crystal; symmetry; theory; result
rhombohedral Br6CaCs4; R-3c, No. 167; r2SCAN+rVV10; "hole mass (in the ab plane) 13 m_e; hole mass (along c) 19 m_e"
monoclinic C17H11CoN3O4; Pc, No. 7; r2SCAN+rVV10; "field gradient Vzz (Co) -12.7 ×10²¹ V/m²; field gradient's asymmetry (Co) 0.80; quadrupole coupling size (Co) 129 MHz; highest NQR line (Co) 25.7 MHz"